Simulation summary

MoSi<sub>2</sub>O<sub>7</sub> (space group C2); r2SCAN; atomic volume: 15.6 Å^3/atom
Ti<sub>2</sub>BiKO<sub>6</sub> (space group P3); HSE06; atomic volume: 16.4 Å^3/atom
AlCoNd<sub>2</sub>O<sub>6</sub> (space group P2<sub>1</sub>/m); r²SCAN+U; atomic volume: 10.7 Å^3/atom
YCoC (space group P42/mmc); r2SCAN; atomic volume: 15.3 Å^3/atom
Ti<sub>2</sub>RbO<sub>2</sub>F<sub>5</sub> (space group Pmm2); r2SCAN; atomic volume: 15.2 Å^3/atom
Al<sub>4</sub>GaSb<sub>5</sub>O<sub>20</sub> (space group C2/m); r2SCAN; atomic volume: 10.3 Å^3/atom
BiYbLi (space group Pnma); r²SCAN+rVV10; atomic volume: 24.7 Å^3/atom
AcN (space group Fm-3m); r²SCAN+rVV10; atomic volume: 21.0 Å^3/atom
Al<sub>3</sub>PS<sub>3</sub> (space group Pm); optB86b-vdW; atomic volume: 21.2 Å^3/atom
Mo<sub>4</sub>WAs<sub>2</sub>Se<sub>8</sub> (space group Imm2); r2SCAN; atomic volume: 23.9 Å^3/atom
Au<sub>2</sub>BaS<sub>8</sub>O<sub>28</sub> (space group C2); r²SCAN+rVV10; atomic volume: 14.9 Å^3/atom
Cu2TeSe (space group P4mm); r2SCAN; atomic volume: 21.4 Å^3/atom